Simulation summary

Compound  Space group  Case  Theory  Remark  Result
clean Rh(111)  -  Br atom (bonded to 3 Rh of the surface) of reacted HBr (split into Br (on Rh) and H (on Rh)), adsorbate coverage of 1.01 per nm²  r2SCAN on r2SCAN+rVV10 geometries  other products may be lower  Bader effective charge of bromine in the ground state -0.27 e; final-state partial charge on Br from Bader analysis, including the charge of the core hole 0.07 e; adsorbate's uptake of Bader electrons in response to core ionisation (overstates the charge transfer) 0.67
(2×2)-O/Ru(0001) (0.25 ML, hcp hollow)  -  Br atom (bonded to 3 Ru of the surface) of reacted HBr (split into Br (on Ru) and H (on Ru)), adsorbate coverage of 0.99 per nm²  r2SCAN on r2SCAN+rVV10 geometries  other products may be lower  Bader effective charge of bromine in the ground state -0.29 e; final-state partial charge on Br from Bader analysis, including the charge of the core hole 0.08 e; adsorbate's uptake of Bader electrons in response to core ionisation (overstates the charge transfer) 0.63
hydroxyl-covered monoclinic HfO2(-111) with OH densities of 2.3 nm⁻² (terminal) and 2.3 nm⁻² (bridging)  -  Br atom (in Br3Hf; bonded to Hf) of the adsorbed product of the step O-H* + HfBr4 → O-HfBr3* + HBr, adsorbate coverage of 0.76 per nm²  r2SCAN on r2SCAN+rVV10 geometries  the product may have lower forms  Bader effective charge of bromine in the ground state -0.61 e; final-state partial charge on Br from Bader analysis, including the charge of the core hole 0.12 e; adsorbate's uptake of Bader electrons in response to core ionisation (overstates the charge transfer) 0.22
bare NiSi(010), in the setting Pnma, whose b is the shortest axis  -  Br atom (bonded to H, and to Ni of the surface) of intact adsorbed HBr, coverage 0.89 per nm²  r2SCAN on r2SCAN+rVV10 geometries  the thin slab distorts; the surface is metastable, as it has a lower form; at best metastable, as a reacted form is lower  Bader effective charge of bromine in the ground state -0.11 e; final-state partial charge on Br from Bader analysis, including the charge of the core hole 0.24 e; adsorbate's uptake of Bader electrons in response to core ionisation (overstates the charge transfer) 0.64
bare Ir(111)  -  Br atom (bonded to 3 Ir of the surface; one of 2 alike) of reacted Br2 (split into 2 × Br (on Ir)), coverage 0.98 per nm²  r2SCAN on r2SCAN+rVV10 geometries  other products may be lower  Bader effective charge of bromine in the ground state -0.21 e; final-state partial charge on Br from Bader analysis, including the charge of the core hole 0.10 e; adsorbate's uptake of Bader electrons in response to core ionisation (overstates the charge transfer) 0.71
clean Cu(111)  -  Br atom (bonded to 3 Cu of the surface) of reacted BrF3 (split into Br (on Cu) and 3 × F (on Cu)), adsorbate coverage of 1.14 per nm²  r2SCAN on r2SCAN+rVV10 geometries  other products may be lower  Bader effective charge of bromine in the ground state -0.40 e; final-state partial charge on Br from Bader analysis, including the charge of the core hole 0.05 e; adsorbate's uptake of Bader electrons in response to core ionisation (overstates the charge transfer) 0.58
bare AlN(10-10) surface  -  Br atom (bonded to H, and to Al of the surface) of intact adsorbed HBr, adsorbate coverage of 1.08 per nm²  r2SCAN on r2SCAN+rVV10 geometries  at best metastable, as a reacted form is lower  Bader effective charge of bromine in the ground state -0.17 e; final-state partial charge on Br from Bader analysis, including the charge of the core hole 0.32 e; adsorbate's uptake of Bader electrons in response to core ionisation (overstates the charge transfer) 0.28
titanium disilicide  Fddd  Br bound to the Si vacancy, Br coordinated by 5 Ti and 9 Si  DFT (r2SCAN)  -  net Bader charge of bromine -0.77 e; QTAIM atomic basin volume of Br 18.6 Å3